[DFT (r2SCAN)] reduced-density amorphous InGaZnO₄ (ρ = 4.75 g cm⁻³), O atom (bonded to 1 In and 2 Zn; 2.91 Å from the defect) at interstitial H (charge -1; as H on metal; nearest metals Ga at 1.7 Å, Zn at 1.7 Å, Zn at 3.4 Å, In at 3.6 Å and Zn at 3.6 Å) (remark: such values missed their lab check; a learned potential made the glass; usually not the lowest form at this charge): ¹⁷O quadrupolar coupling constant C_Q = 5.01 MHz, asymmetry ηQ of the quadrupole coupling tensor = 0.79
[optB88-vdW//r²SCAN+rVV10] amorphous Ta₂O₅ surface with an OH density of 4.7 nm⁻², reaction HfCp(OMe)3 → Hf(C5H5)(OMe)2* + OMe* (HfCp(OMe)3 = (cyclopentadienyl)trimethoxohafnium), surface cell area 1.27 nm² (remark: not checked against measurements; one patch of a glass that a learned potential made; the slab has a lower form): reaction energy before product desorption, relative to the separated reactants, with the surface annealed = -2.26 eV